First-principles data

[RPA] Pd2HfGa (space group Fm-3m), on the r2SCAN structure: cohesive energy = 4.81 eV/atom
[r2SCAN+rVV10] C15 Co2Sc: cohesive energy = 5.01 eV/atom
[r2SCAN meta-GGA] celestine (SrSO4): cohesive energy = 5.11 eV/atom
[r2SCAN meta-GGA] type-I clathrate K4Si23: cohesive energy = 4.13 eV/atom
[RPA] B2 GaRu, on the r2SCAN structure: cohesive energy = 4.98 eV/atom
[r2SCAN meta-GGA] cubic perovskite MnKF3 (space group Pm-3m): cohesive energy = 4.33 eV/atom
[r2SCAN+rVV10] wolframite-type MoMnO4: cohesive energy = 5.68 eV/atom
[r2SCAN meta-GGA] post-perovskite IrCaO3: cohesive energy = 5.45 eV/atom